DFT results

Compound & Space group & System & Functional & Remark & Result \\
\hline
non-crystalline Ga$_{2}$O$_{3}$ & - & O atom (neighbours Ga at 1.84 Å (which has 4 O), Ga at 1.90 Å (5 O), Ga at 1.91 Å (5 O)), melt-quench model no. 1, without defects, 1 eV smearing, energy calibration from the experimental ZnO peak position & LAK with a full core hole on r2SCAN geometries & not checked against measurements; a learned potential made the glass & O K-edge XAS peak cross-section (1st of 4 peaks) 1.15 Mb; cross section at the 2nd of 4 maxima in the O K-edge NEXAFS 1.08 Mb; O K-edge XANES intensity at the top of peak 3 of 4 (as a cross section) 0.64 Mb; σ$_{peak}$ (O K-edge, peak 4 of 4) 0.37 Mb \\
bare W(110) & - & MoCl5 adsorbed on a full inhibitor layer of benzotriazole (bound by benzotriazole → C6H5N3*; 2.0 per nm²), less one molecule per cell,, 1.48 nm² cell, gas at 10 Pa & transition-state theory on optB88-vdW//r2SCAN+rVV10 & not checked against measurements; with estimated vibrations & log10 of the fractional coverage of physisorbed or chemisorbed intact molecules in equilibrium with the gas at 400 °C, not counting reactions 0.0 \\
elemental silicon (Si) & - & hydrogen interstitial defect paired with a substitutional sulfur atom, total magnetization (μB): 0 for q = +1, 1 for q = 0 & r²SCAN & depends on the cell's size; such barriers missed their lab check, and real ones can be far lower & E$_{b}$ (Marcus), electron capture, q = +1 0.00 eV \\
one Cl atom replacing one O atom in a-InGaZnO$_{4}$ & - & site bonds in the undoped host: Ga–O 1.82 Å, Zn–O 2.01 Å, In–O 2.11 Å, E$_{F}$ = E$_{VBM}$ + E$_{g}$, atomic references ½Cl$_{2}$ and ½O$_{2}$ & HSE06 (relaxed in HSE06) & a learned potential made the glass; not checked against measurements; one site in one model & charged-state formation energy (q = +1) 1.92 eV \\
surface reaction Al(C$_{2}$H$_{5}$)Cl_ads → AlCl_ads + C$_{2}$H$_{5}$_ads on RuAl(100), Al termination & - & - & harmonic transition-state theory on rev-vdW-DF2 & this method missed its lab check on barriers & lg(k$_{fwd}$/s⁻¹) at 200 °C 6.9; lg(k$_{fwd}$/s⁻¹) at 300 °C 7.9; lg(k$_{fwd}$/s⁻¹) at 400 °C 8.6; 300 °C reverse rate constant per site at unit coverages, log10(k/s⁻¹) 9.8 \\
F adsorbed on clean Al(110), coverage 1.1 nm⁻² & - & cell area 0.90 nm² & r2SCAN+rVV10 & - & q_Al from Bader analysis before modification, averaged over surface Al that will bond to 1 added F -0.07 e; mean net atomic charge (Bader) after modification, surface Al with 1 added F neighbours 0.97 e; mean interatomic distance, prior to modification, along the Al–Al back bonds that stay intact, for surface Al binding 1 added F 2.790 angstrom; mean d(Al–Al) of intact back bonds, post-modification, surface Al with 1 added F 2.857 angstrom \\
extra Na atom in organosilicate glass (SiCOH) with one methyl group to three Si & - & 0 charge state, average over supercells & DD-PBE0 on r2SCAN geometries & not checked against measurements; the glass is a bond-switching model & migration energy barrier to a distance of 10 Å, referenced to the lowest site 0.65 eV \\
wurtzite-type AlN with magnesium substituted on 8.33% and titanium on 8.33% of the cation sites & - & (0001) growth plane, 0% biaxial strain, disorder represented by a single quasi-random Al$_{40}$Mg$_{4}$Ti$_{4}$N$_{48}$ supercell & r2SCAN+rVV10 & - & cell volume divided by the number of cation sites 21.35 Å^3; c/a 1.582; average internal structural parameter u 0.3849; mean in-plane stress (tensile positive) 0.0 GPa \\
missing oxygen atom in amorphous In-Ga-Zn oxide with In, Ga and Zn in the atomic ratio 3:1:2 & - & E$_{F}$ at the CBM, referenced to ½O$_{2}$ & HISS & a learned potential made the glass; not checked against measurements & standard deviation among samples of the formation energy at the energetically most favorable site, charge +2 0.34 eV; standard deviation among samples of the formation energy at the energetically most favorable site, charge 0 0.32 eV \\
O vacancy with added N near the amorphous SiO$_{2}$/amorphous InGaZnO$_{4}$ interface & - & distance from interface 2 into the amorphous InGaZnO$_{4}$: 1.2 Å & HSE06 & one site in one model; includes a wider rearrangement of the stack; a lower structure may be missing; not checked against measurements & reaction energy for defect passivation using N$_{2}$ molecules as source or sink of atoms, Fermi level at the middle of the amorphous InGaZnO$_{4}$ band gap (exothermic negative) 2.87 eV; passivation reaction energy at the midgap Fermi level of amorphous InGaZnO$_{4}$, NH$_{3}$ consumed and 3/2 H$_{2}$ formed (negative if exothermic) 3.98 eV \\
orthorhombic BaRu$_{3}$Sn$_{6}$ & #63 & r2SCAN cell and atomic positions, with b > a > c & PBEsol + Boltzmann transport with a constant mean free path & not checked against measurements & [ρ(B) − ρ(0)]/ρ(0) (orbital, B ⊥ J, mean of three axes, Bλ = 100 T nm) 3.7 %; [ρ(B) − ρ(0)]/ρ(0) (orbital, B ⊥ J, mean of three axes, Bλ = 1000 T nm) 110 %; longitudinal orbital magnetoresistance Δρ/ρ at Bℓ = 100 T nm, averaged over three axes 1.2 %; longitudinal orbital magnetoresistance Δρ/ρ at Bℓ = 1000 T nm, averaged over three axes 18 % \\
clean Si0.75Ge0.25(001)-2×1, strained to the lattice of Si (−1.0%) & - & reaction AsH3(g) → AsH2* + H* (dissociative adsorption; AsH2 goes to the Si atom and H to the Ge atom) at the two atoms of one dimer (bare Si and bare Ge), 2.36 nm² cell & transition-state theory on HSE06-D3(BJ)//r2SCAN+rVV10 & r2SCAN+rVV10 missed its lab check on barriers; one random arrangement of the alloy & log10 of the reaction rate per free site in s⁻¹ from the gas at 1 Torr and 600 °C 4.2; log10 of the reaction rate per free site in s⁻¹ from the gas at 1 Torr and 800 °C 3.9; log10 of the reaction rate per free site in s⁻¹ from the gas at 1 Torr and 1000 °C 3.8; log10(k/s⁻¹) from the adsorbed state at 400 °C 6.9; log10(k/s⁻¹) from the adsorbed state at 600 °C 8.2; log10(k/s⁻¹) from the adsorbed state at 800 °C 9.0 \\